{"formula": "beta-Si3N4", "sg": "P63/m", "case": "B on Si's site next to C on N's site, charge +2, C1 symmetry", "xc": "PBEsol at r2SCAN's lattice", "C–N bond length at the defect [Å]": 1.349, "average distance between the defect B atom and 3 neighboring N atoms [Å]": 1.483}